Sc4SnSe3 (I4/mmm) was studied in r2SCAN, where its volume equals 21.8 Å³ per atom.
Sr2Mn12As7 (P-6) was studied in r2SCAN, where its volume equals 17.5 Å³ per atom.
Rb$_2$Cl$_{13}$ (P$\bar{1}$, #2) was studied in r²SCAN+rVV10, where its volume equals 30.2 Å³ per atom.
LaIrPdGe$_2$ (I$\bar{4}$m2, #119) was studied in r2SCAN, where its volume equals 19.1 Å³ per atom.
MnTa$_2$Te$_4$ (C2/m, #12) was studied in r2SCAN, where its volume equals 24.9 Å³ per atom.
Within r²SCAN+rVV10, C$_9$H$_{13}$CuN$_4$S$_4$ (P$\bar{1}$, #2) is found to have a volume of 10.8 Å³ per atom.
Within r2SCAN, CrCo$_5$ (Amm2, #38) is found to have a volume of 10.9 Å³ per atom.
Within r2SCAN, Sr$_2$PtP$_2$ (C2/m, #12) is found to have a volume of 23.8 Å³ per atom.
Cu$_4$P (I$\bar{4}$2m, #121) was studied in r2SCAN, where its volume equals 12.8 Å³ per atom.
MgZr$_5$ (Cm, #8) was studied in r2SCAN, where its volume equals 23.1 Å³ per atom.
Within r2SCAN, U$_2$W$_3$Si$_4$ (P2$_1$/c, #14) is found to have a volume of 16.8 Å³ per atom.
Within r²SCAN+rVV10, chromium tritelluride (P$\bar{1}$, #2) is found to have a volume of 29.2 Å³ per atom.